First-principles data

Ti2 V13 W12 (I4/mmm), closely spaced impurity pair | DFT (PBEsol) | density of states within about 0.4 eV of the Fermi level: 1.064 states/eV per atom | interaction energy of the pair (negative for attraction): -0.036 eV
La1 Pd1 Ru1 Si2 (100) (I-4m2), 8.2 Å thick film | hybrid DFT (HSE06) (remark: doubtful: it includes the strain energy of another functional's geometry) | surface energy: 1.66 J/m2